First-principles data

Calculations on V3Co6ZnGa2 in Immm with r2SCAN yield a mean nearest-neighbour (NN) distance of zinc for a coordination number of 8 of 2.477 Å.